Calculated properties

harmonic transition-state theory on RPBE//rev-vdW-DF2 run on reaction Ir(acac)(CO)2* + H* → Ir(CO)2* + Hacac* on Ir(211), Hacac: acetylacetone (enol), acac: acetylacetonate finished: log10 of the forward rate constant in s⁻¹ (200 °C, per site at unit coverages) = -6.3, log10 of the forward rate constant in s⁻¹ (300 °C, per site at unit coverages) = -2.8, log10 of the forward rate constant in s⁻¹ (400 °C, per site at unit coverages) = -0.4, log10 of the backward rate constant in s⁻¹ (300 °C, per site at unit coverages) = -4.2
ωB97X-D3(BJ) run on the reactant complex of the gas-phase oxidative addition RhCl3 + HI → RhHCl3I, singlet finished: I-H distance (bond that the reaction breaks) = 1.61 Å, I-H Mayer bond order (bond that the reaction breaks) = 0.96, Rh-I distance (bond that the reaction forms) = 2.67 Å, Rh-I Mayer bond order (bond that the reaction forms) = 0.55, Rh-H distance (bond that the reaction forms) = 3.38 Å, Rh-H Mayer bond order (bond that the reaction forms) = 0.00
ωB97M-V//ωB97X-D3(BJ) run on gas-phase dissociative electron attachment e⁻ + ZrF2(NMe2)2 → ZrF2(NMe2)⁻ + NMe2 (remark: not checked against measurements) finished: thermochemical threshold energy at 0 K = 3.17 eV
B2GP-PLYP-D3(BJ)//ωB97X-D3(BJ) run on removal of one hydrogen atom from an isolated OCH2CF3 molecule to leave CF3CHO, parent molecule: 2,2,2-trifluoroethoxyl radical (remark: not checked against measurements) finished: bond dissociation energy at 0 K = 0.96 eV